First-principles data

With TASK, we obtain for a Si vacancy near the interface of SiO2 on Si0.75Ge0.25(110) strained to Si (0.8 Å into the Si0.75Ge0.25 from interface 2, at a site bonded to 1 O + 3 Si) (remark: one site in one model; shallow levels aren't counted; includes a wider rearrangement of the stack) a stable charge state for EF from EV to EC in Si0.75Ge0.25 of 0.00 e.
Calculations on the oxygen vacancy near the interface between a HfO2/SiO2 stack and Si0.75Ge0.25(001) strained to the silicon lattice (0.9 Å into amorphous SiO2 from interface 1, the upper Si0.75Ge0.25(001) face against SiO2, site bonded to 2 Si) with TASK (remark: one site in one model; shallow levels aren't counted) yield a stable charge state for EF from EV to EC in Si0.75Ge0.25 of 0.00 e.